Formula & Space group & System & Theory & Remark & Isotropic component of the sulfur-33 hyperfine interaction [MHz] & Anisotropic ³³S hyperfine parameter b (A∥ = a + 2b) [MHz] \\
\hline
quartz (silica) & P3$_2$21 & Al$_{Si}$-S$_{O}$, charge +2, spin 1/2, about C1 symmetry, nucleus: S with 1 O at 1.58 Å and 1 Si at 2.35 Å, part of the defect and with the most spin & HSE & the isotropic part lacks core polarization & 35.2 & 80.7 \\